Molybdenum replacing vanadium in NbV2C (Cmcm, orthorhombic) (1/12 substitution) was studied in r2SCAN-L, where its average DOS within approximately ±0.4 eV of the Fermi level equals 0.481 states/eV per atom.

Hf2ZrPt3Al3 (Amm2) was studied in rev-vdW-DF2 (remark: doubtful: the cells may differ in a second way, such as a distortion that only some of them made, so their differences needn't come from the stated change), where its average DOS within approximately ±0.4 eV of the Fermi level equals 0.592 states/eV per atom.

Within HISS, TiNb2Al2 (P4/mbm, tetragonal) is found to have an average DOS within approximately ±0.4 eV of the Fermi level of 0.472 states/eV per atom.

Within PBEsol, a neutral indium antisite on the selenium site in In3SbSe2 (I4/mmm, tetragonal) (30-atom supercell) is found to have an average DOS within approximately ±0.4 eV of the Fermi level of 0.310 states/eV per atom.